Computed values

* KInS (P21/m), (001) in-plane biaxial strain of +3%, no out-of-plane cell relaxation: OFR2 energy relative to the unstrained cell 4.600 meV/atom, mean in-plane stress, positive in tension 1.003 GPa